r2SCAN on r2SCAN+rVV10 geometries predicts that a T-phase (P42/nmc) HfO2 (101) film with 6 layers of metal ions and vacuum on both sides (hkl for a 3.6 × 3.6 × 5.2 Å cell, adsorbate-free, 2 Hf → Lu substitution + 1 O vacancy per 45 Å² cell, Lu in cation layer 1 from the surface) (remark: the same calculation in r2SCAN+rVV10 missed its lab check; the doped film is only metastable; includes the doped film's leaving its phase with the dopants in the middle) has a segregation energy from the film's middle (negative if favorable) of -0.023 eV per Lu.